First-principles data

| crystal | symmetry | method | result |
|---|---|---|---|
| Zr4Al3 | P6/mmm | r2SCAN | percentage lattice strain Δa/a at 1% volume dilatation 0.33; per cent change in c-axis length for a unit-cell volume change of 1 per cent 0.34 |
| RuIrO4 | I4_1md | r2SCAN | percentage lattice strain Δa/a at 1% volume dilatation 0.40; per cent change in c-axis length for a unit-cell volume change of 1 per cent 0.19 |
| NiAs-type cobalt monoselenide | P6_3/mmc | r2SCAN | percentage lattice strain Δa/a at 1% volume dilatation 0.36; per cent change in c-axis length for a unit-cell volume change of 1 per cent 0.27 |
| Bi2WO6 | C2/m | r2SCAN | percentage lattice strain Δa/a at 1% volume dilatation 0.54; percent change in lattice parameter b per 1% change in volume 0.09; per cent change in c-axis length for a unit-cell volume change of 1 per cent 0.41 |
| In2BiSb | I-42d | r2SCAN+rVV10 | percentage lattice strain Δa/a at 1% volume dilatation 0.34; per cent change in c-axis length for a unit-cell volume change of 1 per cent 0.33 |
| TiVO4 | Cm | r2SCAN+U | percentage lattice strain Δa/a at 1% volume dilatation 0.62; percent change in lattice parameter b per 1% change in volume 0.26; per cent change in c-axis length for a unit-cell volume change of 1 per cent 0.13 |
| Zr3Al3C5 | P63/mmc | r2SCAN | percentage lattice strain Δa/a at 1% volume dilatation 0.31; per cent change in c-axis length for a unit-cell volume change of 1 per cent 0.38 |
| Hf3GaC2 | P6_3/mmc | r2SCAN | percentage lattice strain Δa/a at 1% volume dilatation 0.30; per cent change in c-axis length for a unit-cell volume change of 1 per cent 0.39 |
| dibarium germanate | P2_1/c | r2SCAN | percentage lattice strain Δa/a at 1% volume dilatation 0.45; percent change in lattice parameter b per 1% change in volume 0.24; per cent change in c-axis length for a unit-cell volume change of 1 per cent 0.24 |
| orthorhombic NiGe | Pnma | r2SCAN | percentage lattice strain Δa/a at 1% volume dilatation 0.19; percent change in lattice parameter b per 1% change in volume 0.35; per cent change in c-axis length for a unit-cell volume change of 1 per cent 0.46 |
| CdV2O6 | C2/m | r2SCAN | percentage lattice strain Δa/a at 1% volume dilatation 0.67; percent change in lattice parameter b per 1% change in volume -0.01; per cent change in c-axis length for a unit-cell volume change of 1 per cent 0.19 |
| samarium tribromide | Cmcm | r2SCAN+rVV10 | percentage lattice strain Δa/a at 1% volume dilatation 0.08; percent change in lattice parameter b per 1% change in volume 0.73; per cent change in c-axis length for a unit-cell volume change of 1 per cent 0.19 |